Computed values

Task: estimate the DFT-r2SCAN result for monoclinic Ba₂Cu₂NpS₅ (C2/m).
Answer: average electron effective mass 7.80 m₀

Task: estimate the DFT-r2SCAN result for Pr2Ru2O7 (Fd-3m).
Answer: average electron effective mass 1.40 m₀

Q: What does r²SCAN+U give for Ruddlesden–Popper SrLa₂Fe₂O₇ (I4/mmm)?
A: The average electron effective mass is 11.00 m₀.

Task: estimate the r²SCAN+rVV10 result for Y₂ZnSe₄ spinel.
Answer: average electron effective mass 0.22 m₀

Q: What does DFT-r2SCAN give for orthorhombic LiCrHfS₄ (Imma)?
A: The average electron effective mass is 0.63 m₀.

Q: What does DFT-r2SCAN give for trigonal CNGS (Ca₃Ga₃NbSi₂O₁₄) (P321)?
A: The average electron effective mass is 1.80 m₀.

Task: estimate the r²SCAN+U+rVV10 result for monoclinic PaTiCl₆ (C2/m).
Answer: average electron effective mass 4.30 m₀

Task: estimate the r²SCAN+U result for LiInUCl6 (P-31c).
Answer: average electron effective mass 23.00 m₀

Q: What does r²SCAN+U give for tetragonal Ba₂Fe₂As₄O₁₁ (I4/mcm)?
A: The average electron effective mass is 29.00 m₀.

Task: estimate the r²SCAN+rVV10 result for C16H15BrN2OS2 (P-1).
Answer: average electron effective mass 3.80 m₀

Task: estimate the r²SCAN+rVV10 result for monoclinic C₁₃H₁₄Br₂Ti (C2/c).
Answer: average electron effective mass 10.00 m₀

Q: What does DFT-r2SCAN give for triclinic Rb₂KHgF₆ (P-1)?
A: The average electron effective mass is 8.40 m₀.